Calculated properties

orthorhombic ZrPtGe(001) on a cubic CaO(100) substrate, fit 2
functional: r²SCAN+rVV10
shortest distance across: 2.07 Å
interface dipole: 2.68 eV

Al(100)/1L-MoSe2 junction
functional: r²SCAN+rVV10 with HSE06 band edges
remark: this method failed a lab check: a barrier's change between two contacts, against spectra
electron barrier: 0.689 eV
hole barrier: 1.12 eV

hexagonal CdS(10-10)/trigonal Pd3P2S8(0001) interface
functional: r²SCAN+rVV10 with HSE06 band edges
valence offset (film less substrate): 0.875 eV
conduction offset (film less substrate): 0.542 eV

cubic AlAs(110)/orthorhombic CuSbS2(001) interface
functional: r²SCAN+rVV10 with HSE06 band edges
valence offset (film less substrate): 0.420 eV
conduction offset (film less substrate): 0.760 eV

Zr6Hg2O (#225)
functional: DFT (r2SCAN)
magnetic moment: 0.00 μB/atom

cubic TiN(100) on a trigonal BaSb2O6(11-20) substrate
functional: r²SCAN+rVV10
shortest distance across: 1.72 Å
interface dipole: -2.10 eV

ThAl (#63)
functional: DFT (r2SCAN)
density: 7.96 g/cm³
energy above competing phases: 17 meV/atom
cohesive energy: 5.13 eV/atom
states at Fermi level: 0.83 per eV per atom
measured: density 8.111 g/cm³ (X-ray density)

Fm-3m Ni(100) on I4/mmm SnF4(001)
functional: r²SCAN+rVV10 with HSE06 band edges
remark: this method failed a lab check: a barrier's change between two metals on one substrate
electron barrier: 0.0359 eV
hole barrier: 5.51 eV

cubic LiBr(100)/tetragonal InGaP2(112) [zincblende (110)] interface, fit 3
functional: r²SCAN+rVV10 with HSE06 band edges
valence offset (film less substrate): -2.12 eV
conduction offset (film less substrate): 2.24 eV

P63/mmc Ti(0001) on C2/m In2Ge2O7(010), fit 3
functional: r²SCAN+rVV10 with HSE06 band edges
remark: this method failed a lab check: a barrier's change between two metals on one substrate
electron barrier: -0.0757 eV
hole barrier: 3.95 eV

hexagonal Zn(0001)/cubic CaO(100) stack
functional: r²SCAN+rVV10 with HSE06 band edges
remark: this method failed a lab check: a barrier's change between two metals on one substrate
electron barrier: 2.68 eV
hole barrier: 2.63 eV

cubic PbTe(110)/orthorhombic Ba2ZnAs2(010) interface
functional: r²SCAN+rVV10 with HSE06 band edges
valence offset (film less substrate): -0.400 eV
conduction offset (film less substrate): -1.13 eV

rhombohedral LaAlO3(10-14)/orthorhombic perovskite YScO3(100) interface
functional: r²SCAN+rVV10 with HSE06 band edges
valence offset (film less substrate): -0.0704 eV
conduction offset (film less substrate): -1.13 eV

NbS2/1L-GaS junction
functional: r²SCAN+rVV10
unrelaxed work of separation: 0.255 J/m²
spacing: 3.33 Å
work function of the contact: 6.26 eV
change of vacuum level on adding the sheet: -0.317 eV

RaAcFe2O5 (#123)
functional: DFT (r2SCAN)
theoretical least direct gap: 0.57 eV

cubic NaBr(100) on a cubic CsPbCl3(100) substrate
functional: r²SCAN+rVV10
work of separation: 0.340 J/m²
shortest distance across: 2.98 Å
interface dipole: 0.205 eV

hexagonal AlN(0001)B/hexagonal GaN(0001)A interface, fit 3
functional: r²SCAN+rVV10 with HSE06 band edges
valence offset (film less substrate): -1.10 eV
conduction offset (film less substrate): 1.35 eV
measured: the interface of AlN with GaN: conduction band offset 1.45 eV (in size, (0001) face, AlN on GaN(0001), photoemission); the interface of AlN with GaN (wurtzite): valence band offset 0.6 eV (in size, nanostructure, nonpolar side facets of nanorod heterostructure, polarisation-free, cross-sectional scanning photoelectron microscopy)

orthorhombic InGaN2(010) [wurtzite (10-10)]/orthorhombic AlInN2(010) [wurtzite (10-10)] interface
functional: r²SCAN+rVV10 with HSE06 band edges
valence offset (film less substrate): 0.358 eV
conduction offset (film less substrate): -0.562 eV

cubic ZnS(111)A on an orthorhombic ThS2(001) substrate
functional: r²SCAN+rVV10
work of separation: 0.937 J/m²
shortest distance across: 2.36 Å
interface dipole: 0.0245 eV

monolayer BiTeCl stacked on monolayer GaSe
functional: r²SCAN+rVV10
binding energy: 10.3 meV/Å²
spacing: 3.41 Å
interface dipole: 0.0286 eV

KBeAs (#194)
functional: DFT (r2SCAN)
strain at the best match to Si(111) that keeps its symmetry: 0.7 %
smallest cell that fits Si(111) within 2%: 13 Å²
strain at the best simple match to Si(111) that keeps its symmetry: 0.7 %
strain at the best simple match to Si(111): 0.7 %

trigonal Ti2O(0001) on a cubic BN(110) substrate
functional: r²SCAN+rVV10
remark: this method failed a lab check: work of separation
work of separation: 3.89 J/m²

hexagonal MoC(10-11) on a TaN(10-11) [P-6m2] substrate, fit 2
functional: r²SCAN+rVV10
work of separation: 6.69 J/m²
shortest distance across: 2.18 Å
contact potential: -0.280 eV

GaSb/AlAs0.4375Sb0.5625 on GaSb(001)
functional: HSE06+SOC
electron barrier from the first layer into the second: 0.121 eV
hole barrier from the first layer into the second: 0.592 eV
theoretical first layer's gap: 0.589 eV
theoretical second layer's gap: 1.30 eV

Mo(110)/Y2SiO5(−111) interface
functional: r²SCAN+rVV10
spacing: 1.47 Å

Ta3C2 (#164)
functional: DFT (r2SCAN)
volume: 12.7 Å³/atom

B1 CdO(100) on a pyrochlore Gd2Ti2O7(100) substrate
functional: r²SCAN+rVV10
work of separation: 0.817 J/m²
shortest distance across: 1.92 Å
interface dipole: -0.925 eV

cubic BN(100)/cubic Si(100) interface
functional: r²SCAN+rVV10 with HSE06 band edges
valence offset (film less substrate): -3.19 eV
conduction offset (film less substrate): 1.49 eV

C2/m CuAl(001) on Fm-3m K2Te(110), fit 2
functional: r²SCAN+rVV10
remark: this method failed a lab check: work of separation
work of separation: 1.01 J/m²

P-3m1 SrMg2As2(0001) on P-3m1 CaMg2As2(0001), fit 2
functional: r²SCAN+rVV10 with HSE06 band edges
valence offset (film less substrate): -0.0752 eV
conduction offset (film less substrate): -0.0596 eV

Ir3Pt on amorphous SiO2
functional: DFT (r2SCAN)
remark: a learned potential made the glass
effective work function: 5.13 eV
work function of the parted electrode: 5.26 eV
unrelaxed work of separation: 0.632 J/m²

Pnma YCuS2(100) on F-43m GaAs(100)
functional: r²SCAN+rVV10
work of separation: 0.638 J/m²
shortest distance across: 2.49 Å
interface dipole: -0.168 eV